CuAu-type In0.5Ga0.5P; PET-MAD-S 1.6+D3(BJ) (machine-learned potential); shear modulus (Hill average) 39.67 GPa; Young's modulus (Hill average) 101.0 GPa; elastic constant C11 134.7 GPa; elastic constant C12 28.90 GPa; elastic constant C13 57.34 GPa; elastic constant C33 111.3 GPa
Gd2MnCoPb2 (P-4m2); MACE-MPA-0 (machine-learned potential); shear modulus (Hill average) 19.02 GPa; Young's modulus (Hill average) 51.42 GPa; elastic constant C11 94.68 GPa; elastic constant C12 39.37 GPa; elastic constant C13 41.39 GPa; elastic constant C33 87.65 GPa